With DFT (r2SCAN), we obtain for vacancy-mediated migration of aluminum in iridium oxide (P42/mnm) (on Ir's site, paired with a vacancy of Ir) (remark: this method missed its lab check) an Ea for diffusion at constant cv of 4.82 eV. With HSE06 (partly with r2SCAN force constants) + T-matrix and Boltzmann transport, we obtain for sodium replacing gallium (Na_Ga) in beta-gallium oxide (C2/m) (octahedral Ga site, charge -2, no free-carrier scattering, 1e20 defects/cm³, averaged over directions) (remark: the same calculation in r2SCAN missed its lab check on dopants that give free carriers; the defect's scattering is probably a little low) a LTC at 300 K with a 20 nm boundary MFP of 5.12 W/(m·K), a LTC at 300 K with a 100 nm boundary MFP of 8.03 W/(m·K) and a LTC at 300 K with a 1000 nm boundary MFP of 12.0 W/(m·K). Calculations on the gas-phase dissociation Ta(NtBu)(NH2)2 → Ta(NtBu)(NH2) + NH2 with PBE0-D3(BJ)//ωB97X-D3(BJ) (remark: not checked against measurements) yield a bond dissociation energy (BDE) at 0 K of 4.51 eV. Calculations on [HfF2(OH)4]²⁻ + HF ⇌ [HfF3(OH)3]²⁻ + H2O in water with ωB97M-V/SMD//B3LYP-D4 with no outer waters (remark: not checked against measurements, and ωB97M-V/SMD's mean absolute error on binding constants is 8.1 log units) yield a decimal logarithm of the equilibrium constant K at 25 °C of 12.2 and a standard reaction free energy ΔG° at 25 °C of -69.4 kJ mol⁻¹. Calculations on the bond scission of adsorbed SiIN(CH3)2 that gives N(CH3)2* and SiI* on Si-terminated C54-type TiSi2(111) with harmonic transition-state theory on r2SCAN+rVV10//rev-vdW-DF2 (remark: the same calculation in rev-vdW-DF2 missed its lab check on barriers; a lower minimum than the products' lies just after the saddle) yield a log10 of the reverse rate constant in s⁻¹ at 300 °C, per site at unit coverages of 8.8. With r2SCAN+rVV10, we obtain for MeCHO adsorbed on amorphous SiO2 with 4.1 OH per nm² (coverage 0.69 per nm², intact) (remark: one small patch, and a learned potential made the glass; the surface is metastable, as it has a lower form; at best metastable, as a reacted form is lower in r2SCAN+rVV10) a surface deformation energy of 0.20 eV, an adsorbate contribution to the deformation energy of 0.02 eV, an interaction energy of the deformed adsorbate and surface of -1.20 eV and a nonlocal dispersion contribution to the adsorption energy of -0.22 eV. Calculations on the fluorine-oxygen pair (F_i–O_N) in hexagonal gallium nitride (charge 0, atom: Ga with 1 F at 1.89 Å and 3 N at 1.91 to 1.93 Å, 1.9 Å from the defect) with r2SCAN ΔSCF (remark: such values missed their lab check, which had only other elements) yield a change in gallium 2p binding energy from its perfect-crystal value of 0.55 eV, a Ga 2p BE shift due to initial-state effects, relative to the perfect lattice of 0.43 eV and a screening contribution to the Ga 2p binding-energy shift with respect to the pristine crystal of 0.12 eV. With harmonic transition-state theory on rev-vdW-DF2, we obtain for acac* → CH3C(O)CHC(CH2)O* + H* on the Ru(0001) surface (acac: acetylacetonate) (remark: this method missed its lab check on barriers) a log10 k_fwd (s⁻¹) at 200 °C of 12.0, a log10 k_fwd (s⁻¹) at 300 °C of 12.2, a log10 k_fwd (s⁻¹) at 400 °C of 12.4 and a log10 of the reverse rate constant in s⁻¹ at 300 °C, per site at unit coverages of 6.5.